Simulation summary

Mg2Rh3In [Cmmm]
functional: DFT (LDA)
density of states within about 0.4 eV of the Fermi level: 0.537 states/eV per atom

hafnium tantalum molybdenum carbide HfTa₂MoC₄ [I4̄m2, no. 119], neutral Mo vacancy, supercell size: 32 atoms
functional: DFT-r2SCAN
density of states within about 0.4 eV of the Fermi level: 0.297 states/eV per atom

niobium vanadium phosphide NbVP [P31m, no. 157]
functional: r2SCAN+SOC
density of states within about 0.4 eV of the Fermi level: 0.610 states/eV per atom

Pt-Sn-Bi compound Pt₉Sn₂Bi [P4/mmm, no. 123]
functional: optB88-vdW
density of states within about 0.4 eV of the Fermi level: 0.521 states/eV per atom

Nb-V-In compound NbV₄In [F4̄3m, no. 216], neutral In vacancy, supercell size: 24 atoms
functional: DFT-PBEsol
remark: doubtful: the average over energy may be far from the value at the Fermi level itself, and can even change the other way
density of states within about 0.4 eV of the Fermi level: 1.314 states/eV per atom

BSe₄Y₅ [I4/m, no. 87], In incorporated on the Y sublattice (next to 2 B and 4 Se), 1 out of 15
functional: DFT (LDA)
density of states within about 0.4 eV of the Fermi level: 0.389 states/eV per atom

TaVGe [Imma]
functional: DFT-PBEsol
density of states within about 0.4 eV of the Fermi level: 0.748 states/eV per atom
shear modulus (Hill average): 93.13 GPa
Young's modulus (Hill average): 242.7 GPa
Poisson's ratio (Hill average): 0.303
longitudinal speed of sound in a polycrystal: 5.364 km/s
transverse speed of sound in a polycrystal: 2.853 km/s

W-Rh-Al compound WRh₂Al [P4/mmm, no. 123]
functional: DFT (LDA)
density of states within about 0.4 eV of the Fermi level: 0.378 states/eV per atom